DFT results

When Ga₂AlB₃N₆ (R3) (P = 3 GPa) is calculated with HSE06@PBE, the computed minimum direct band gap is 2.970 eV. When unstrained Ga2O3 (β, C2/m) is measured, the smallest direct gap is 4.9 eV (ARPES). When Rh2O3(II)-type Ga₂O₃ (-2.4% biaxial strain parallel to (001)) is calculated with HSE06@PBE, the computed minimum direct band gap is 4.510 eV. As measured, unstrained Si (Fd-3m) has a smallest direct gap of 3.3 eV (approximate direct optical transition threshold). We ran PBE0 on hexagonal diamond Si (-1% [11̄00] uniaxial strain) and found that its computed minimum direct band gap is 2.494 eV. When Na₆SiWO₈ (P2) (-0.5% biaxial strain parallel to (100)) is calculated with r2SCAN0, the computed minimum direct band gap is 5.574 eV.